Computed values

- IrBaSiO6 (P312), +2% strain along [11-20], no Poisson relaxation: PBEsol (remark: doubtful) energy relative to the unstrained structure 3.658 meV atom⁻¹, uniaxial stress σ (positive in tension) 4.337 GPa